| compound | symmetry | functional | maximum zone-centre vibrational frequency of the computational cell [cm⁻¹] |
|---|---|---|---|
| Ca3Mg3N4 | C2 | r2SCAN | 517.2 |